Simulation summary

Crystal; Case; Theory; Remark; Result
a-SiO2 (F coverage: 4.1 nm⁻²); reaction MoOCl4 → MoOCl4* (with its Mo=O added across a bond of the surface's Si, which opens), 1.45 nm² slab cell, gas phase at 10 Pa; transition-state theory on HSE06-D3(BJ)//r2SCAN+rVV10; "r2SCAN+rVV10 missed its lab check on sticking probabilities; a higher saddle may lie on the way; one patch of a glass that a learned potential made; the slab has a lower form; with estimated vibrations"; log10 of the rate constant from the adsorbed state in s⁻¹ at 250 °C -3.4
bare W(110) surface; "reaction [C6H6N]* + Hf(MeCp)2Me(OMe) → Me* + [C6H6N]Hf(MeCp)2(OMe)* (Hf(MeCp)2Me(OMe) = methoxo(methyl)bis(methylcyclopentadienyl)hafnium) at a full inhibitor layer of aniline (bound by aniline → C6H6N* + ½ H2; 2.7 per nm²), 1.48 nm² slab cell, gas phase at 10 Pa"; transition-state theory on optB88-vdW//r2SCAN+rVV10; "not checked against measurements; an unconfirmed saddle; with estimated vibrations"; log10 of the rate constant from the adsorbed state in s⁻¹ at 250 °C -3.1
amorphous HfO2 with 6.7 OH per nm²; "reaction [C6H6N]* + InMe3 → Me* + [C6H6N]InMe2 (InMe3 = trimethylindium) at a full inhibitor layer of aniline (bound by aniline + OH* → C6H6N* + H2O; 4.2 per nm²), less one molecule per cell,, 1.19 nm² cell, gas at 10 Pa"; transition-state theory on rev-vdW-DF2//r2SCAN+rVV10; "not checked against measurements; from a constrained structure, not a true saddle; one patch of a glass that a learned potential made; the products lie above the transition state; with estimated vibrations"; log10 of the rate constant from the adsorbed state in s⁻¹ at 250 °C -0.3
(110)-oriented Mo with a (2×1) superstructure of O in threefold hollows (one O per two surface Mo atoms); "reaction RuCp2 → C10H9Ru* + H* (by C-H scission, with the H going to the surface's O; RuCp2 = bis(cyclopentadienyl)ruthenium), 1.12 nm² slab cell, gas phase at 10 Pa"; transition-state theory on optB88-vdW//r2SCAN+rVV10; "r2SCAN+rVV10 missed its lab check on sticking probabilities; with estimated vibrations"; log10 of the rate constant from the adsorbed state in s⁻¹ at 250 °C 6.9
bare TiN(100); reaction Mo(CO)6 → MoC6O6* (in which its C bonds to the surface's N), 1.16 nm² cell, gas at 10 Pa; transition-state theory on optB88-vdW//r2SCAN+rVV10; "r2SCAN+rVV10 missed its lab check on sticking probabilities; with estimated vibrations"; log10 of the rate constant from the adsorbed state in s⁻¹ at 250 °C 5.8
bare Ru(0001); reaction Cu(hfac)2 → Cu(hfac)* + hfac* (Cu(hfac)2 = bis(hexafluoroacetylacetonato)copper), 1.57 nm² cell, gas at 10 Pa; transition-state theory on rev-vdW-DF2//r2SCAN+rVV10; "this method missed its lab check on sticking probabilities; a higher saddle may lie on the way; an unconfirmed saddle; crowded by its periodic images; the adsorbed molecule has a nearly broken bond; with estimated vibrations"; log10 of the rate constant from the adsorbed state in s⁻¹ at 250 °C 5.7
hydroxylated monoclinic ZrO2(-111), with 4.5 bridging OH per nm²; "reaction Zr(NMe2)4 → Zr(NMe2)3* + NMe2* (Zr(NMe2)4 = tetrakis(dimethylamido)zirconium) at a full inhibitor layer of acetylacetone (enol) (bound by Hacac + OH* → C5H7O2* + H2O; 3.0 per nm²), 1.33 nm² cell, gas at 10 Pa"; transition-state theory on rev-vdW-DF2//r2SCAN+rVV10; "not checked against measurements; from a constrained structure, not a true saddle; with estimated vibrations"; log10 of the rate constant from the adsorbed state in s⁻¹ at 250 °C -33.0
bare Ir(111) surface; "reaction [C4H9S]* + MoO2Cl2 → Cl* + [C4H9S]MoO2Cl at a full inhibitor layer of butanethiol (bound by BuSH → C4H9S* + ½ H2; 5.7 per nm²), less one molecule per cell,, 1.59 nm² slab cell, gas phase at 10 Pa"; transition-state theory on rev-vdW-DF2//r2SCAN+rVV10; "not checked against measurements; from a constrained structure, not a true saddle; the adsorbed precursor is ionized, so this holds only at about one per cell; the products lie above the transition state; the top may be a constrained point on the way into the layer; with estimated vibrations"; log10 of the rate constant from the adsorbed state in s⁻¹ at 400 °C 7.7
bare Cu(111) surface; "reaction [C6H5N]H* + AlH3(NMe3) → [C6H5N]AlH2(NMe3)* + H2 (AlH3(NMe3) = trihydrido(trimethylamine)aluminium) at a full inhibitor layer of aniline (bound by aniline → C6H6N* + ½ H2; 5.4 per nm²), 1.48 nm² slab cell, gas phase at 10 Pa"; transition-state theory on optB88-vdW//r2SCAN+rVV10; "not checked against measurements; from a constrained structure, not a true saddle; with estimated vibrations"; log10 of the rate constant from the adsorbed state in s⁻¹ at 250 °C -32.1
unpassivated (010)-oriented NiSi (Pnma axes, with b the smallest lattice constant); "reaction HfCp(NMe2)3 → Hf(NMe2)3* + C5H5* (with further changes of bonds; HfCp(NMe2)3 = (cyclopentadienyl)tris(dimethylamido)hafnium), 1.13 nm² slab cell, gas phase at 10 Pa"; transition-state theory on rev-vdW-DF2//r2SCAN+rVV10; "this method missed its lab check on sticking probabilities; a lower path may exist; crowded by its periodic images; other bonds change too; the slab has a lower form; with estimated vibrations"; log10 of the rate constant from the adsorbed state in s⁻¹ at 250 °C -2.4
Si(100)(2×1) saturated with one NH2/H pair per dimer (all NH2 on one side of the row); reaction Si-H* + RuCp2 → Si-Ru(C5H5)* + CpH (RuCp2 = bis(cyclopentadienyl)ruthenium), 1.18 nm² slab cell, gas phase at 10 Pa; transition-state theory on HSE06-D3(BJ)//r2SCAN+rVV10; r2SCAN+rVV10 missed its lab check on sticking probabilities; log10 of the rate constant from the adsorbed state in s⁻¹ at 250 °C -8.9
amorphous Si3N4 with 4.3 F and 4.3 NH per nm²; "reaction Hf(OtBu)4 → Hf(OtBu)3* + OtBu* (opening one of the surface's Si-N bonds; Hf(OtBu)4 = tetrakis(tert-butoxo)hafnium), 1.16 nm² cell, gas at 10 Pa"; transition-state theory on HSE06-D3(BJ)//r2SCAN+rVV10; "r2SCAN+rVV10 missed its lab check on sticking probabilities; a higher saddle may lie on the way; crowded by its periodic images; its edge-sharing tetrahedra may be unusually reactive; one patch of a glass that a learned potential made; the slab has a lower form; with estimated vibrations"; log10 of the rate constant from the adsorbed state in s⁻¹ at 250 °C 5.1
product state of O-H* + MoCp2H2 → O-MoH(C5H5)2* + H2 on a-Ta2O5 at 4.7 OH nm⁻²; reaction MoH(C5H5)2* + H2 → MoH2(C5H5)* + CpH, 1.27 nm² slab cell, gas phase at 10 Pa; transition-state theory on optB88-vdW//r2SCAN+rVV10; "not checked against measurements; one patch of a glass that a learned potential made; the precursor's own reaction is doubtful; the slab has a lower form"; log10 of the rate constant from the adsorbed state in s⁻¹ at 250 °C -8.2
Cu2O(100) with 5.6 bridging OH per nm² (a model of copper's native oxide); "reaction HfCl4 → HfCl3* + Cl* at a full inhibitor layer of aniline (bound by aniline + OH* → C6H6N* + H2O; 4.2 per nm²), less one molecule per cell,, 1.43 nm² cell, gas at 10 Pa"; transition-state theory on rev-vdW-DF2//r2SCAN+rVV10; "not checked against measurements; a lower path may exist; from a constrained structure, not a true saddle; the top may be a constrained point on the way into the layer; with estimated vibrations"; "log10 of the rate constant from the adsorbed state in s⁻¹ at 250 °C 6.8; log10 of the back-reaction rate constant in s⁻¹ at 250 °C 1.1"
wurtzite-type CoO(0001) surface with a bridging OH coverage of 5.7 nm⁻² (model of the native oxide of Co); "reaction O-[C6H11]* + MoCl5 → O-MoCl4* + [C6H11]Cl* at a full inhibitor layer of 3-hexyne (bound by hexyne + H* → C6H11*; 2.8 per nm²), less one molecule per cell,, 1.40 nm² slab cell, gas phase at 10 Pa"; transition-state theory on optB88-vdW//r2SCAN+rVV10; "not checked against measurements; an unconfirmed saddle; its electronic state is in doubt; this method nearly closes the oxide's gap; with estimated vibrations"; log10 of the rate constant from the adsorbed state in s⁻¹ at 400 °C -4.2
amorphous MoO3, OH coverage 4.1 nm⁻² (native MoOx model); "reaction O-H* + Ru(tmm)(CO)3 → O-Ru(CO)3(tmm·H)* (Ru(tmm)(CO)3 = tricarbonyl(trimethylenemethane)ruthenium) at a full inhibitor layer of butylphosphonic acid (bound by BuPO3H2 + OH* → PC4H10O3* + H2O; 3.4 per nm²), less one molecule per cell,, 1.46 nm² slab cell, gas phase at 10 Pa"; transition-state theory on rev-vdW-DF2//r2SCAN+rVV10; "not checked against measurements; a structure isn't fully relaxed; from a constrained structure, not a true saddle; one patch of a glass that a learned potential made; the reference layer relaxed to a lower form; with estimated vibrations"; log10 of the rate constant from the adsorbed state in s⁻¹ at 250 °C -2.8
Si0.5Ge0.5(100)(2×1) at 1 ML H coverage (one H on each dimer atom); reaction Si-H* + MoCl5 → Si-MoCl4* + HCl, 1.22 nm² slab cell, gas phase at 10 Pa; transition-state theory on optB88-vdW//r2SCAN+rVV10; "r2SCAN+rVV10 missed its lab check on sticking probabilities; one random arrangement of the alloy; with estimated vibrations"; log10 of the rate constant from the adsorbed state in s⁻¹ at 250 °C 5.1
bare cubic TaN(100), distorted; "reaction [C4H9O3P]H* + MoCl5 → [C4H9O3P]MoCl4* + HCl at a full inhibitor layer of butylphosphonic acid (bound by BuPO3H2 → PC4H10O3* + ½ H2; 5.2 per nm²), less one molecule per cell,, 1.54 nm² slab cell, gas phase at 10 Pa"; transition-state theory on optB88-vdW//r2SCAN+rVV10; "not checked against measurements; a structure isn't fully relaxed; an upper limit; each molecule is taken to wait as the bound ion; from a constrained structure, not a true saddle; the adsorbed precursor is ionized, so this holds only at about one per cell; the ideal slab's distortion is peculiar to this cell; the reference layer relaxed to a lower form; the true top may be higher; with estimated vibrations"; log10 of the rate constant from the adsorbed state in s⁻¹ at 400 °C -9.0
hydroxylated hexagonal La2O3(0001), with 10.0 OH per nm²; "reaction MoO2Cl2 → MoO2Cl* + Cl* at a full inhibitor layer of butanethiol (bound by BuSH + OH* → C4H9S* + H2O; 5.8 per nm²), 1.20 nm² cell, gas at 10 Pa"; transition-state theory on HSE06-D3(BJ)//r2SCAN+rVV10; "not checked against measurements; from a constrained structure, not a true saddle; the slab has a lower form; the surface has many forms, and lower ones may exist; with estimated vibrations"; log10 of the rate constant from the adsorbed state in s⁻¹ at 400 °C 1.5
bare Pt(111) surface; "reaction MoCl5 → MoCl4* + Cl* at a full inhibitor layer of butylphosphonic acid (bound by BuPO3H2 → PC4H10O3* + ½ H2; 4.8 per nm²), 1.67 nm² slab cell, gas phase at 10 Pa"; transition-state theory on optB88-vdW//r2SCAN+rVV10; "not checked against measurements; from a constrained structure, not a true saddle; the inhibitors move aside, over an unknown barrier; the top may be a constrained point on the way into the layer; with estimated vibrations"; log10 of the rate constant from the adsorbed state in s⁻¹ at 400 °C -6.4
clean (001) surface of C54-TiSi2; "reaction Hf(NMe2)4 → C8H23HfN4* + H* (by C-H scission; Hf(NMe2)4 = tetrakis(dimethylamido)hafnium) at a full inhibitor layer of butanethiol (bound by BuSH → C4H9S* + H*; 5.1 per nm²), less one molecule per cell,, 1.57 nm² slab cell, gas phase at 10 Pa"; transition-state theory on r2SCAN+rVV10; "not checked against measurements; an unconfirmed saddle; the slab has a lower form; with estimated vibrations"; log10 of the rate constant from the adsorbed state in s⁻¹ at 250 °C -12.3
non-crystalline Al2O3 with 7.2 surface OH groups per square nanometer; "reaction O-[C4H11Si]* + MoO2Cl2 → O-MoOCl2(O[C4H11Si])* at a full inhibitor layer of butylsilane (bound by SiH3(nBu) + H* → SiC4H11* + H2; 2.7 per nm²), less one molecule per cell,, 1.11 nm² slab cell, gas phase at 10 Pa"; transition-state theory on ωB97M-V//r2SCAN+rVV10; "not checked against measurements; an unconfirmed saddle; one patch of a glass that a learned potential made; the slab has a lower form; the top may be a constrained point on the way into the layer; with estimated vibrations"; log10 of the rate constant from the adsorbed state in s⁻¹ at 400 °C 7.1
bare Co(0001) surface; "reaction Ru(EtCp)2 → Ru(EtCp)* + EtCp* (Ru(EtCp)2 = bis(ethylcyclopentadienyl)ruthenium) at a full inhibitor layer of butanal (bound by butanal → C4H7O* + ½ H2; 6.1 per nm²), less one molecule per cell,, 1.47 nm² slab cell, gas phase at 10 Pa"; transition-state theory on r2SCAN+rVV10; "not checked against measurements; from a constrained structure, not a true saddle; the inhibitors move aside, over an unknown barrier; the reference layer relaxed to a lower form; with estimated vibrations"; log10 of the rate constant from the adsorbed state in s⁻¹ at 250 °C -60.3
disordered RuO2 adlayer on Ru(0001) with surface OH coverage of 3.8 per nm² (model of native RuOx on Ru); "reaction Ta(NMe2)5 → C10H29N5Ta* + H* (by C-H scission; Ta(NMe2)5 = pentakis(dimethylamido)tantalum), 1.57 nm² slab cell, gas phase at 10 Pa"; transition-state theory on rev-vdW-DF2//r2SCAN+rVV10; "this method missed its lab check on sticking probabilities; its electronic state is in doubt; one patch of a glass that a learned potential made; other bonds change too; with estimated vibrations"; log10 of the rate constant from the adsorbed state in s⁻¹ at 250 °C 3.3